DFT results

Crystal & Space group & Case & Method & Remark & Result \\
\hline
copper silver sulfide Cu₇AgS₄ & No. 8 & - & vdW-DF-C09 & doubtful: it relaxed to a cell whose proportions differ from the given one's by over 8% & V/N 14.3 Å^3/atom \\
TeSbBr & No. 156 & - & PET-OMat-S+D3(BJ) (machine-learned potential) & - & softest optical mode frequency at q = 0 (negative if unstable) 79.45 cm-1; average lattice thermal conductivity at 300 K 2.094 W m-1 K-1; in-plane (⊥ c) lattice thermal conductivity at 300 K 2.727 W m-1 K-1; c-axis lattice thermal conductivity at 300 K 0.827 W m-1 K-1; average lattice thermal conductivity of the isotopically pure crystal at 300 K 2.108 W m-1 K-1 \\
SiGe₃ & No. 160 & biaxially strained by +3% in the (0001) plane & r2SCAN50 & - & theoretical lowest direct bandgap 2.374 eV; elastic strain energy 26.03 meV/atom; mean in-plane normal stress in the tension-positive convention 6.163 GPa \\
SrPbO3 & I4/mcm & - & r2SCAN meta-GGA & - & harmonic mean of the directional hole effective masses 0.594 m_0; maximum zone-centre vibrational frequency of the computational cell 647.6 cm-1 \\
SnGe₃STe₃ & No. 6 & - & N12 & - & heat of formation -0.11 eV per atom \\
NaScGeO₄ & No. 82 & - & SCAN+rVV10 & - & CBM effective mass 0.55 m_0 \\
tetragonal silver gallium sulfide & - & - & PBEsol+SOC & - & softest optical mode frequency at q = 0 (negative if unstable) 35.03 cm-1 \\
Ti-Au-Al compound TiAuAl & No. 187 & - & DFT (PBEsol) & - & direction-averaged ρλ 12.74 10⁻¹⁶ Ω m²; ab-plane ρ × λ 19.27 10⁻¹⁶ Ω m²; c-axis resistivity–mean free path product 7.594 10⁻¹⁶ Ω m²; Poisson's ratio (Hill) 0.296; polycrystalline longitudinal elastic wave velocity vl 4.990 km/s; transverse elastic wave velocity in the polycrystal 2.684 km/s \\